Computed values

DFT-HSE06 run on interstitial-type O defect near the interface of a monoclinic HfO2(001) layer on non-crystalline SiO2, 6.3 Å into the monoclinic HfO2 from interface 1, bonded to 3 Hf + 1 O at charge +2, bonded to 3 Hf at charge -2 (remark: one site in one model; the defect moves or rebonds away from this site; its depth differs with its charge; this method missed its lab check) finished: ε(0/-2) − E_VBM (monoclinic HfO2) = 2.28 eV, E_C(m-HfO2) − E(0/-2) = 3.40 eV, (0/-2) charge transition level above the VBM of amorphous SiO2 = 2.84 eV, (0/-2) charge transition level below the CBM of amorphous SiO2 = 4.63 eV